First-principles data

We ran r2SCAN+rVV10 on KNdTe2 [R-3m] (remark: 4f moments left out) and found that its total magnetic moment per atom is 0.00 μB per atom.

When Fe6SnSi [P4/mmm] is calculated with DFT-r2SCAN, the total magnetic moment per atom is 1.89 μB per atom.

When Na3Fe5O9 [C2/c] is calculated with r2SCAN+U, the total magnetic moment per atom is 0.00 μB per atom.

We ran DFT-r2SCAN on Mn5Ge [Cmmm] (remark: the magnetic order is undecided) and found that its total magnetic moment per atom is 0.00 μB per atom.